First-principles data

formula; space group; system; theory; strain averaged over the two transverse directions [%]
wurtzite copper monochloride; P6₃mc; -1% axial strain in the [11̄00] direction; PBE; 0.388
SnHgSeTe; Pmm2; +4.5% axial strain in the [010] direction; r²SCAN; -1.623
Ba₄HfO₆ (barium hafnium oxide); R3̄c; +1.5% axial strain in the [0001] direction; PBEsol; -0.370
In₅GaSe₅S; P3m1; +3% axial strain in the [11̄00] direction; PBE+D3(BJ); -0.857
MoWSSe₃; P3m1; +1.5% axial strain in the [0001] direction; rev-vdW-DF2; -0.062
TaWMo₂N₄ (tantalum tungsten molybdenum nitride); P3m1; -0.5% axial strain in the [0001] direction; PBEsol; 0.130
W₃Mo₄ intermetallic; R3m; +1.5% axial strain in the [0001] direction; PBEsol; -0.460
ordered In₀.₇₅Ga₀.₂₅Se; P3m1; -1% axial strain in the [11̄00] direction; PBE+D3(BJ); 0.246
GaVC₂ (gallium vanadium carbide); P3m1; -2.25% axial strain in the [0001] direction; PBE; 0.525
BaSrHf2O6; P4/mmm; -2% uniaxial strain along [010]; PBE; 0.524
Ti2NbTa2C5; R3m; -2% uniaxial strain along [0001]; PBEsol; 0.492
WMoS₂Se₂; P6̄m2; -2% axial strain in the [11̄00] direction; PBE+D3(BJ); 0.358